compound & case & functional & remark & change in zero-point energy from the adsorbed reactant to the transition state [eV] & ΔE$_{ZPE}$ of the transition state vs. separated reactants [eV] \\
\hline
silicon (100) surface in the 2×1 reconstruction with one hydrogen atom at each end of every dimer & etch step (*Si)2(*SiH)SiF + HF(g) + H2O(g) → (*Si)2SiF2 + *SiH2 + H2O(g) (HF breaking the Si-Si dimer bond, with H2O as the proton's relay; doped with P; P in place of a subsurface Si, two bonds from the site), simulation box with 1.18 nm² in-plane area & r²SCAN+rVV10 & a state is metallic, and so sensitive to the k-mesh; the saddle covers only part of the step & -0.05 & 0.11 \\